Calculated properties

According to r²SCAN+rVV10, 1,3-dimethylimidazol-2-ylidene adsorbed on clean TiN(100) surface (1.16 nm² supercell) has a shortest distance from the molecule's C to the surface's Ti of 2.30 Å and a net Bader charge of the adsorbed molecule of -0.02 e.